Crystal	Space group	System	Method	Result
Ag2AlGaAs2I2(100)	C2, No. 5	6.1 Å thick film	GGA-PBEsol	VBM depth below vacuum 4.83 eV
PdNiAg2	Pmmm, No. 47	-	EAM (force field)	bulk modulus K 143 GPa